DFT results

According to PBEsol, monoclinic W2AlAgO8 (C2/c, monoclinic) has an Ag-site bond length averaged over the 6 nearest neighbours of 2.345 Å.
According to PBEsol, Ag2SnCSiO7 (P21/m) has an Ag-site bond length averaged over the 6 nearest neighbours of 2.536 Å.
At the PBE+D3(BJ) level, monoclinic AgH$_{4}$GaO$_{4}$ (P2/m, #10) shows an Ag-site bond length averaged over the 6 nearest neighbours of 2.495 Å.
At the PBE level, monoclinic AgCu$_{3}$Ru$_{2}$S$_{6}$ (C2/m, #12) shows an Ag-site bond length averaged over the 6 nearest neighbours of 2.725 Å.